First-principles data

Crystal & Case & Method & Remark & Result \\
\hline
bare W(110) & tetrakis(dimethylamido)hafnium adsorbed on a full inhibitor layer of benzenethiol (bound by PhSH → C6H5* + S* + ½ H2; 2.0 per nm²), less one molecule per cell,, 1.48 nm² cell & r2SCAN+rVV10 & - & shortest distance from the molecule's Hf to an inhibitor's S 2.83 Å; shortest distance from the molecule's N to the surface's W 2.23 Å; height of the precursor's Hf relative to the undisturbed layer's topmost non-H atom 0.9 Å; total Bader charge of the adsorbed molecule -0.06 e \\
amorphous TiO2 with 4.1 OH per nm² & tetrakis(dimethylamido)hafnium adsorbed on a full inhibitor layer of butanethiol (bound by BuSH + OH* → C4H9S* + H2O; 2.7 per nm²), 1.46 nm² cell & r2SCAN+rVV10 & one patch of a glass that a learned potential made & shortest distance from the molecule's Hf to an inhibitor's S 2.72 Å; shortest distance from the molecule's N to the surface's Ti 2.13 Å; height of the precursor's Hf relative to the undisturbed layer's topmost non-H atom -1.0 Å; total Bader charge of the adsorbed molecule 0.14 e \\
a-Si$_3$N$_4$ surface bearing 4.3 NH$_2$ groups and 4.3 NH groups per nm² & HfCl4 adsorbed on a full inhibitor layer of 1,2-ethanedithiol (bound by ethanedithiol + NH2* → C2H5S2* + NH3; 3.4 per nm²), 1.16 nm² of surface per supercell & r2SCAN+rVV10 & one patch of a glass that a learned potential made; the reference layer relaxed to a lower form; the slab has a lower form & shortest distance from the molecule's Hf to an inhibitor's S 2.81 Å; height of the precursor's Hf relative to the undisturbed layer's topmost non-H atom 1.4 Å; total Bader charge of the adsorbed molecule -0.14 e \\